1. stack of monoclinic ZrO2(010) between TiN(001) electrodes with 5.5 more O per nm², interface no. 1: HSE06 (remark: one small model of the interface; this method failed its lab check on electron barriers) hole Schottky barrier height at the metal/oxide interface 3.53 eV
2. AlN:B (16.7 cat%), layered hexagonal structure with the layers fixed flat, Al40B8N48 SQS supercell, one configuration, coherent with wurtzite (0001) at -2% biaxial strain: r2SCAN+rVV10 (remark: not checked against measurements) a-axis length 2.958 Å, lattice constant c 5.085 Å